Computed values

We ran PET-OMAD-S (machine-learned potential) on TaAu [P4/nmm] (+2.4% uniaxial strain along [100]) (remark: without LO-TO splitting) and found that its top zone-centre optical mode is 173 cm⁻¹.